Within DFT (r2SCAN), an O vacancy near the interface of nitrided SiO2 on the polar faces of 4H-SiC (4.3 Å into the amorphous SiO2 from interface 2, the C face, (000-1), of 4H-SiC against nitrided SiO2, at a site bonded to 2 Si) (remark: one site in one model; shallow levels aren't counted) is found to have a stable charge across the gap of 4H-SiC of 0.00 e.